First-principles data

NbPSe (space group Immm), crystal structure from r²SCAN, cell edges a, b, c in order of increasing length by PBEsol + Boltzmann transport with a constant mean free path (remark: the same calculation in r2SCAN missed its lab check; a component's sign depends on the scattering that is assumed; so anisotropic that a polycrystal's value can lie far from the mean) -> 295 K ordinary Hall coeff. (low field, B along a, − for electrons, + for holes) -0.605 ×10⁻¹⁰ m³/C, initial slope dρ_H/dB of the ordinary Hall resistivity for B ∥ b at 295 K (negative if electron-like) -4.25 ×10⁻¹⁰ m³/C, low-field ordinary R<sub>H</sub> (295 K, H ∥ c) -3.44 ×10⁻¹⁰ m³/C, direction-averaged ordinary low-field Hall coefficient R<sub>H</sub> at 295 K (negative for electrons) -2.77 ×10⁻¹⁰ m³/C
fluorite-type NbH2 (space group Fm-3m), r2SCAN structure by r2SCAN + Boltzmann transport with a constant mean free path (remark: this method missed its lab check) -> ordinary Hall effect (OHE) coefficient at 295 K (weak field, negative for electrons) -1.36 ×10⁻¹⁰ m³/C
IrLaAs (space group I4<sub>1</sub>md), r2SCAN-relaxed structure by LAK + Boltzmann transport with a constant relaxation time (remark: the same calculation in r2SCAN missed its lab check on Hall coefficients for a constant mean free path; a component's sign depends on the scattering that is assumed) -> 295 K ordinary Hall coeff. (low field, B along a, − for electrons, + for holes) 2.16 ×10⁻¹⁰ m³/C, low-field ordinary R<sub>H</sub> (295 K, H ∥ c) -0.593 ×10⁻¹⁰ m³/C, direction-averaged ordinary low-field Hall coefficient R<sub>H</sub> at 295 K (negative for electrons) 1.24 ×10⁻¹⁰ m³/C
YNiGe2 (space group Cmcm), r2SCAN structure, axes a < c < b by HSE06 + Boltzmann transport with a constant relaxation time (remark: the same calculation in r2SCAN missed its lab check on Hall coefficients for a constant mean free path; a component's sign depends on the scattering that is assumed) -> 295 K ordinary Hall coeff. (low field, B along a, − for electrons, + for holes) 4.71 ×10⁻¹⁰ m³/C, initial slope dρ_H/dB of the ordinary Hall resistivity for B ∥ b at 295 K (negative if electron-like) -0.006 ×10⁻¹⁰ m³/C, low-field ordinary R<sub>H</sub> (295 K, H ∥ c) 0.851 ×10⁻¹⁰ m³/C, direction-averaged ordinary low-field Hall coefficient R<sub>H</sub> at 295 K (negative for electrons) 1.85 ×10⁻¹⁰ m³/C
Ir<sub>4</sub>Ba<sub>3</sub>Ge<sub>16</sub> (space group I4/mmm), r2SCAN-relaxed structure by r2SCAN + Boltzmann transport with a constant mean free path (remark: this method missed its lab check; a component's sign depends on the scattering that is assumed; the bands' parts of the mean Hall coefficient nearly cancel, so unequal scattering could change even its sign) -> 295 K ordinary Hall coeff. (low field, B along a, − for electrons, + for holes) 2.38 ×10⁻¹⁰ m³/C, low-field ordinary R<sub>H</sub> (295 K, H ∥ c) -1.79 ×10⁻¹⁰ m³/C, direction-averaged ordinary low-field Hall coefficient R<sub>H</sub> at 295 K (negative for electrons) 0.987 ×10⁻¹⁰ m³/C
PbPt2O4 (space group P-1), r2SCAN structure, axes a < b < c by HSE06 + Boltzmann transport with a constant relaxation time (remark: the same calculation in r2SCAN missed its lab check on Hall coefficients for a constant mean free path; so anisotropic that a polycrystal's value can lie far from the mean) -> direction-averaged ordinary low-field Hall coefficient R<sub>H</sub> at 295 K (negative for electrons) 3.19 ×10⁻¹⁰ m³/C
α-HgNa, r²SCAN geometry, c < a < b setting by r2SCAN + Boltzmann transport with a constant mean free path (remark: this method missed its lab check; so anisotropic that a polycrystal's value can lie far from the mean) -> 295 K ordinary Hall coeff. (low field, B along a, − for electrons, + for holes) -3.79 ×10⁻¹⁰ m³/C, initial slope dρ_H/dB of the ordinary Hall resistivity for B ∥ b at 295 K (negative if electron-like) -2.89 ×10⁻¹⁰ m³/C, low-field ordinary R<sub>H</sub> (295 K, H ∥ c) -4.01 ×10⁻¹⁰ m³/C, direction-averaged ordinary low-field Hall coefficient R<sub>H</sub> at 295 K (negative for electrons) -3.56 ×10⁻¹⁰ m³/C
LaGeI (space group P-3m1), r2SCAN-relaxed structure by r2SCAN + Boltzmann transport with a constant relaxation time (remark: this method missed its lab check on Hall coefficients for a constant mean free path; without dispersion, so weakly bound layers or chains may lie too far apart; so anisotropic that a polycrystal's value can lie far from the mean; numerically unsure, as it hardly conducts in one direction) -> 295 K ordinary Hall coeff. (low field, B along a, − for electrons, + for holes) -3.27 ×10⁻¹⁰ m³/C, low-field ordinary R<sub>H</sub> (295 K, H ∥ c) -2.56 ×10⁻¹⁰ m³/C, direction-averaged ordinary low-field Hall coefficient R<sub>H</sub> at 295 K (negative for electrons) -3.03 ×10⁻¹⁰ m³/C
NiAsSe (space group P213), r2SCAN structure by LAK + Boltzmann transport with a constant relaxation time (remark: the same calculation in r2SCAN missed its lab check on Hall coefficients for a constant mean free path; the mean Hall coefficient's sign depends on the scattering that is assumed) -> ordinary Hall effect (OHE) coefficient at 295 K (weak field, negative for electrons) -2.51 ×10⁻¹⁰ m³/C
NiLaPO (space group P4/nmm), r2SCAN-relaxed structure by r2SCAN+SOC + Boltzmann transport with a constant relaxation time (remark: the same calculation in r2SCAN missed its lab check on Hall coefficients for a constant mean free path; a component's sign depends on the scattering that is assumed; so anisotropic that a polycrystal's value can lie far from the mean; numerically unsure, as it hardly conducts in one direction) -> 295 K ordinary Hall coeff. (low field, B along a, − for electrons, + for holes) -4.76 ×10⁻¹⁰ m³/C, low-field ordinary R<sub>H</sub> (295 K, H ∥ c) -1.15 ×10⁻¹⁰ m³/C, direction-averaged ordinary low-field Hall coefficient R<sub>H</sub> at 295 K (negative for electrons) -3.56 ×10⁻¹⁰ m³/C
Hf<sub>3</sub>Ge<sub>2</sub> (space group P4/mbm), r2SCAN-relaxed structure by r2SCAN+SOC + Boltzmann transport with a constant mean free path (remark: the same calculation in r2SCAN missed its lab check; a component's sign depends on the scattering that is assumed) -> 295 K ordinary Hall coeff. (low field, B along a, − for electrons, + for holes) 0.639 ×10⁻¹⁰ m³/C, low-field ordinary R<sub>H</sub> (295 K, H ∥ c) 2.89 ×10⁻¹⁰ m³/C, direction-averaged ordinary low-field Hall coefficient R<sub>H</sub> at 295 K (negative for electrons) 1.39 ×10⁻¹⁰ m³/C
beta-zirconium monosilicide, r²SCAN geometry, c < a < b setting by PBEsol + Boltzmann transport with a constant mean free path (remark: the same calculation in r2SCAN missed its lab check; a component's sign depends on the scattering that is assumed) -> 295 K ordinary Hall coeff. (low field, B along a, − for electrons, + for holes) -12.2 ×10⁻¹⁰ m³/C, initial slope dρ_H/dB of the ordinary Hall resistivity for B ∥ b at 295 K (negative if electron-like) -1.18 ×10⁻¹⁰ m³/C, low-field ordinary R<sub>H</sub> (295 K, H ∥ c) -17.8 ×10⁻¹⁰ m³/C, direction-averaged ordinary low-field Hall coefficient R<sub>H</sub> at 295 K (negative for electrons) -10.4 ×10⁻¹⁰ m³/C
ZrGeSb (space group P4/nmm), r2SCAN structure by r2SCAN+SOC + Boltzmann transport with a constant mean free path (remark: the same calculation in r2SCAN missed its lab check; a component's sign depends on the scattering that is assumed; so anisotropic that a polycrystal's value can lie far from the mean) -> 295 K ordinary Hall coeff. (low field, B along a, − for electrons, + for holes) 3.01 ×10⁻¹⁰ m³/C, low-field ordinary R<sub>H</sub> (295 K, H ∥ c) 4.20 ×10⁻¹⁰ m³/C, direction-averaged ordinary low-field Hall coefficient R<sub>H</sub> at 295 K (negative for electrons) 3.41 ×10⁻¹⁰ m³/C
Hf2Pd (space group I4/mmm) by r2SCAN + Boltzmann transport with electron-phonon scattering (remark: this method missed its lab check on Hall coefficients for a constant mean free path) -> 295 K ordinary Hall coeff. (low field, B along a, − for electrons, + for holes) 3.01 ×10⁻¹⁰ m³/C, low-field ordinary R<sub>H</sub> (295 K, H ∥ c) -3.01 ×10⁻¹⁰ m³/C, direction-averaged ordinary low-field Hall coefficient R<sub>H</sub> at 295 K (negative for electrons) 1.00 ×10⁻¹⁰ m³/C, 295 K Hall mobility calculated from directional means (phonon scattering only) 6.0 cm²/Vs
Chevrel-phase Mo<sub>3</sub>Te<sub>4</sub>, r2SCAN-relaxed structure by PBEsol + Boltzmann transport with a constant relaxation time (remark: the same calculation in r2SCAN missed its lab check on Hall coefficients for a constant mean free path; the mean Hall coefficient's sign depends on the scattering that is assumed) -> 295 K ordinary Hall coeff. (low field, B along a, − for electrons, + for holes) -28.3 ×10⁻¹⁰ m³/C, low-field ordinary R<sub>H</sub> (295 K, H ∥ c) 26.4 ×10⁻¹⁰ m³/C, direction-averaged ordinary low-field Hall coefficient R<sub>H</sub> at 295 K (negative for electrons) -10.1 ×10⁻¹⁰ m³/C
YCuSb2 (space group P4/nmm), r2SCAN structure by LAK + Boltzmann transport with a constant mean free path (remark: the same calculation in r2SCAN missed its lab check; the mean Hall coefficient's sign depends on the scattering that is assumed; so anisotropic that a polycrystal's value can lie far from the mean) -> 295 K ordinary Hall coeff. (low field, B along a, − for electrons, + for holes) 2.26 ×10⁻¹⁰ m³/C, low-field ordinary R<sub>H</sub> (295 K, H ∥ c) 3.69 ×10⁻¹⁰ m³/C, direction-averaged ordinary low-field Hall coefficient R<sub>H</sub> at 295 K (negative for electrons) 2.74 ×10⁻¹⁰ m³/C
L12 Pt<sub>3</sub>Zr, r2SCAN-relaxed structure by r2SCAN + Boltzmann transport with a constant relaxation time (remark: this method missed its lab check on Hall coefficients for a constant mean free path; the mean Hall coefficient's sign depends on the scattering that is assumed) -> ordinary Hall effect (OHE) coefficient at 295 K (weak field, negative for electrons) 24.7 ×10⁻¹⁰ m³/C
rhombohedral Cu<sub>9</sub>S<sub>5</sub>, r2SCAN-relaxed structure by PBEsol + Boltzmann transport with a constant relaxation time (remark: the same calculation in r2SCAN missed its lab check on Hall coefficients for a constant mean free path; so anisotropic that a polycrystal's value can lie far from the mean) -> 295 K ordinary Hall coeff. (low field, B along a, − for electrons, + for holes) 5.44 ×10⁻¹⁰ m³/C, low-field ordinary R<sub>H</sub> (295 K, H ∥ c) 10.7 ×10⁻¹⁰ m³/C, direction-averaged ordinary low-field Hall coefficient R<sub>H</sub> at 295 K (negative for electrons) 7.21 ×10⁻¹⁰ m³/C
β-Bi<sub>2</sub>Pd, r2SCAN-relaxed structure by r2SCAN+SOC + Boltzmann transport with a constant relaxation time (remark: the same calculation in r2SCAN missed its lab check on Hall coefficients for a constant mean free path; without dispersion, so weakly bound layers or chains may lie too far apart; the lattice has imaginary phonons at 295 K in one or more functionals) -> 295 K ordinary Hall coeff. (low field, B along a, − for electrons, + for holes) -5.00 ×10⁻¹⁰ m³/C, low-field ordinary R<sub>H</sub> (295 K, H ∥ c) -2.02 ×10⁻¹⁰ m³/C, direction-averaged ordinary low-field Hall coefficient R<sub>H</sub> at 295 K (negative for electrons) -4.01 ×10⁻¹⁰ m³/C
In<sub>9</sub>Ni<sub>4</sub>La<sub>11</sub> (space group Cmmm), r²SCAN geometry, c < a < b setting by HSE06 + Boltzmann transport with a constant relaxation time (remark: the same calculation in r2SCAN missed its lab check on Hall coefficients for a constant mean free path; the mean Hall coefficient's sign depends on the scattering that is assumed; may not be converged; so anisotropic that a polycrystal's value can lie far from the mean) -> 295 K ordinary Hall coeff. (low field, B along a, − for electrons, + for holes) -8.31 ×10⁻¹⁰ m³/C, initial slope dρ_H/dB of the ordinary Hall resistivity for B ∥ b at 295 K (negative if electron-like) -7.27 ×10⁻¹⁰ m³/C, low-field ordinary R<sub>H</sub> (295 K, H ∥ c) -17.9 ×10⁻¹⁰ m³/C, direction-averaged ordinary low-field Hall coefficient R<sub>H</sub> at 295 K (negative for electrons) -11.2 ×10⁻¹⁰ m³/C
Ga<sub>4</sub>NiLu (space group Cmcm), relaxed using the r2SCAN functional, a the shortest axis and b the longest by PBEsol + Boltzmann transport with a constant relaxation time (remark: the same calculation in r2SCAN missed its lab check on Hall coefficients for a constant mean free path; so anisotropic that a polycrystal's value can lie far from the mean) -> 295 K ordinary Hall coeff. (low field, B along a, − for electrons, + for holes) 1.34 ×10⁻¹⁰ m³/C, initial slope dρ_H/dB of the ordinary Hall resistivity for B ∥ b at 295 K (negative if electron-like) 2.37 ×10⁻¹⁰ m³/C, low-field ordinary R<sub>H</sub> (295 K, H ∥ c) 0.760 ×10⁻¹⁰ m³/C, direction-averaged ordinary low-field Hall coefficient R<sub>H</sub> at 295 K (negative for electrons) 1.49 ×10⁻¹⁰ m³/C
antiperovskite TlSc<sub>3</sub>C, r2SCAN-relaxed structure by LAK + Boltzmann transport with a constant relaxation time (remark: the same calculation in r2SCAN missed its lab check on Hall coefficients for a constant mean free path; its Fermi surface is small, so slight doping could change this greatly) -> ordinary Hall effect (OHE) coefficient at 295 K (weak field, negative for electrons) -123 ×10⁻¹⁰ m³/C
Ni<sub>2</sub>La<sub>3</sub>B<sub>2</sub>N<sub>3</sub> (space group I4/mmm), r2SCAN-relaxed structure by r2SCAN + Boltzmann transport with a constant mean free path (remark: this method missed its lab check; so anisotropic that a polycrystal's value can lie far from the mean) -> 295 K ordinary Hall coeff. (low field, B along a, − for electrons, + for holes) -4.20 ×10⁻¹⁰ m³/C, low-field ordinary R<sub>H</sub> (295 K, H ∥ c) -1.36 ×10⁻¹⁰ m³/C, direction-averaged ordinary low-field Hall coefficient R<sub>H</sub> at 295 K (negative for electrons) -3.25 ×10⁻¹⁰ m³/C
Re<sub>3</sub>Ge<sub>7</sub> (space group Cmcm), crystal structure from r²SCAN, cell edges a, b, c in order of increasing length by PBEsol + Boltzmann transport with a constant mean free path (remark: the same calculation in r2SCAN missed its lab check; so anisotropic that a polycrystal's value can lie far from the mean) -> 295 K ordinary Hall coeff. (low field, B along a, − for electrons, + for holes) -28.9 ×10⁻¹⁰ m³/C, initial slope dρ_H/dB of the ordinary Hall resistivity for B ∥ b at 295 K (negative if electron-like) -7.67 ×10⁻¹⁰ m³/C, low-field ordinary R<sub>H</sub> (295 K, H ∥ c) -4.66 ×10⁻¹⁰ m³/C, direction-averaged ordinary low-field Hall coefficient R<sub>H</sub> at 295 K (negative for electrons) -13.7 ×10⁻¹⁰ m³/C